PbGeI4 [C2/m, #12], sheet, 1-layer-thick film by HISS+SOC => theoretical E_gap 2.72 eV
CuMo15N16 [P3m1, #156] by PBEsol => near-Fermi-level density of states (DOS, window half-width ≈ 0.4 eV) 0.438 states/eV per atom
Zr5AlC2 [P-6m2, #187], Pb replacing Al, 1 out of 4 by BEEF-vdW => near-Fermi-level density of states (DOS, window half-width ≈ 0.4 eV) 0.563 states/eV per atom
CdHg3Mg2O6 [P1] by r2SCAN (remark: doubtful: the gap is so narrow that the bands may be inverted) => electron effective mass m* 0.11 m0
YCu3Ga2 [Cmmm], Zn substituting for Cu (8-fold site), 1 in 18 by PBEsol => ΔE_sub -0.10 eV
LiBaGaP2 [C2/m, #12], (100) slab, slab thickness = 5.4 Å by LDA => conduction band minimum below the vacuum level 3.09 eV
MgVN2 [R-3m], (11-20) surface, 4.3 Å film by r2SCAN+D3(BJ)-ATM (remark: doubtful: it includes the strain energy of another functional's geometry) => specific surface energy 2.68 J/m²
CaSb2 [Fddd, #70], Bi replacing Sb (next to 4 Ca and 8 Sb), 1 out of 16 by PBEsol (remark: doubtful) => near-Fermi-level density of states (DOS, window half-width ≈ 0.4 eV) 0.323 states/eV per atom